A neutral V_Y center (site 3 of 3) in orthorhombic Y3Sc2In2N7 (Imm2) (28-atom simulation cell) was studied in DFT-r2SCAN, where its average outward displacement of the defect's nearest neighbors equals 0.141 Å and its maximum host-atom displacement equals 0.181 Å.